According to PBEsol ΔSCF on r2SCAN+rVV10 geometries, a surface Ru atom (bonded to 9 Ru, and to Mo of the adsorbate; 0.1 Å below the adsorbate-free surface's top heavy atom) beside intact adsorbed MoCl5 on pristine ruthenium (0001) substrate (at a coverage of 0.99/nm²) (remark: its lab check passed, but had no case like this) has a Ru 3d5/2 binding energy (referenced to the Fermi level, calibrated to one measured line) of 279.76 eV and a binding energy offset of the ruthenium 3d5/2 photoemission peak from the substrate's own peak of -0.23 eV.